O interstitial at the Σ3 (111)[11̄0] symmetric tilt grain boundary in CsCl-type NiAl, most stable site, solute coverage of 1 atom per 0.57 nm² by r²SCAN => shortest O-Al distance from the solute 1.86 Å, shortest O-Ni distance from the solute 2.01 Å, Q_Bader(O solute) -1.65 e, V_Vor(O solute) 9.0 Å^3